First-principles data

When a Si–vacancy defect pair (Si_Y–V_O) in C-type yttrium(III) oxide (q = +2, S = 1/2, 6-fold coordinated Y site with a mean O–Y distance of 2.28 Å, approximate C1 symmetry) is calculated with HSE06, the net spin on all the O atoms is 0.31 electrons, the net spin on all the Si atoms is 0.01 electrons and the net spin on all the Y atoms is 0.68 electrons.